Simulation summary

CuPdO2 (space group Pmna), temperature: 300, mass of: Pd, mass: 195.0
functional: Boltzmann equation in r2SCAN+U, with Pd's mass set to 195
remark: without scattering by spins
lattice thermal conductivity along b at 300 K by the Boltzmann equation in r2SCAN+U, with one element's mass changed: 45.68 W/(m K)
lattice thermal conductivity along c at 300 K by the Boltzmann equation in r2SCAN+U, with one element's mass changed: 51.77 W/(m K)

AlMo(BO<sub>3</sub>)<sub>2</sub> (space group R-3, no. 148), temperature: 300, mass of: Al, mass: 96.0
functional: Boltzmann equation in r2SCAN+U, with Al's mass set to 96
remark: without scattering by spins
lattice thermal conductivity along b at 300 K by the Boltzmann equation in r2SCAN+U, with one element's mass changed: 29.48 W/(m K)
lattice thermal conductivity along c at 300 K by the Boltzmann equation in r2SCAN+U, with one element's mass changed: 23.71 W/(m K)